Computed values

Within DFT-r2SCAN, the (100) surface plane of SrMgPtGa2 (space group Imm2) (thickness t = 6.5 Å) is found to have an E_vac − EF of 3.46 eV. Within DFT-r2SCAN, the (100) surface plane of Fe3RhPd2 (space group Cmmm) (thickness t = 7.5 Å) is found to have an E_vac − EF of 4.53 eV. The (100) surface of CaCuAl (space group Pnma) (10.5 Å film) was studied in DFT-PBEsol, where its E_vac − EF equals 3.96 eV. The (311) surface of Ag (space group Fm-3m) (12.2 Å film) was studied in DFT (LDA), where its E_vac − EF equals 4.69 eV. Experimentally, Ag (Fm-3m) has a work function of 4.26 eV (pure bulk). Within HSE12s, the (11-20) surface plane of Sc4Au2CuGa (space group R-3m) (thickness t = 9.4 Å) is found to have an E_vac − EF of 3.72 eV. Within DFT-r2SCAN, the (10-10) surface plane of La3AgAl3Ge2 (space group P-62m) (thickness t = 6.3 Å) is found to have an E_vac − EF of 2.52 eV. A 2D sheet of PtPdTe3Se was studied in BEEF-vdW (remark: doubtful), where its E_vac − EF equals 5.50 eV. The (101) surface plane of Sc2Pt2In (space group P4/mbm) (thickness t = 12.1 Å) was studied in DFT (LDA), where its E_vac − EF equals 3.44 eV. N substituting for Se (site 4 of 5) in a sheet of Pt4S3Se5 (6.67% N) was studied in DFT-r2SCAN (remark: doubtful), where its E_vac − EF equals 5.36 eV. The (311) surface of L12 AuCu3 (space group Pm-3m) (4.5 Å film) was studied in vdW-DF3-opt2, where its E_vac − EF equals 5.01 eV. Within DFT-r2SCAN, the (110) surface of Ba8Pt3Pd2 (space group C2/m) (7.6 Å film) (remark: doubtful: the differences between the cells may be largely numerical noise or rounding) is found to have an E_vac − EF of 2.24 eV. Within r2SCAN+SOC, the (100) surface plane of BaMgPtGe2 (space group I-4m2) (thickness t = 4.4 Å) is found to have an E_vac − EF of 2.65 eV.